formula, case, method, remark, core-level O 1s binding-energy shift (relative to its element's mean in the defect-free film) [eV]
underdense amorphous InGaZnO₄ of density 5.53 g/cm³, "O atom (neighbours Ga at 1.87 Å (which has 4 O), Ga at 1.91 Å (3 O), In at 2.12 Å (5 O); 3.0 Å from the defect) at an O vacancy (charge 0; the missing O was bonded to 1 In, 1 Ga and 1 Zn; nearest metals Ga at 1.5 Å, Zn at 1.7 Å, In at 2.1 Å, Ga at 2.8 Å and Ga at 3.3 Å)", LAK ΔSCF on r2SCAN geometries, not checked against measurements; a learned potential made the glass, 0.59